D022 titanium trialuminide / DFT (LDA) / V/N: 15.2 Å^3/atom